Simulation summary

- Sn2ZnIr2 [Pmmn]: DFT (PBEsol) G-modulus 50 GPa, tensile modulus 135 GPa
- Sr2PbTiO6 [P21/c]: DFT (r2SCAN) G-modulus 77 GPa, tensile modulus 198 GPa
- Fe3WO6 [P1]: r2SCAN+U G-modulus 47 GPa, tensile modulus 127 GPa
- PtNiO3 [C2/m]: r2SCAN+U G-modulus 70 GPa, tensile modulus 185 GPa
- NiAs-type aluminum phosphide [P63/mmc]: DFT (r2SCAN) G-modulus 57 GPa, tensile modulus 146 GPa
- RbAg3Au2 [P6/mmm]: DFT (r2SCAN) G-modulus 26 GPa, tensile modulus 68 GPa
- TiSe7 [P21/m]: r2SCAN+D4 G-modulus 18 GPa, tensile modulus 44 GPa
- Pr2AlGe4 [Pnma]: DFT (PBEsol) G-modulus 34 GPa, tensile modulus 89 GPa
- Li2Ni6RhH9 [P-31m]: DFT (r2SCAN) G-modulus 66 GPa, tensile modulus 173 GPa
- BiIrTi [F-43m]: DFT (r2SCAN) G-modulus 52 GPa, tensile modulus 140 GPa
- Pd3Cu2O8 [Pmn21]: r2SCAN+U G-modulus 39 GPa, tensile modulus 107 GPa
- FeTcTi2 [Fm-3m]: DFT (r2SCAN) G-modulus 78 GPa, tensile modulus 203 GPa
- InSi2P [P21]: r2SCAN+rVV10 G-modulus 47 GPa, tensile modulus 118 GPa
- IrReB [P63mc]: DFT (r2SCAN) G-modulus 184 GPa, tensile modulus 471 GPa
- MoCu2O4 [R-3]: r2SCAN+U G-modulus 9 GPa, tensile modulus 25 GPa
- CrNdB4 [Pbam]: DFT (r2SCAN) G-modulus 189 GPa, tensile modulus 427 GPa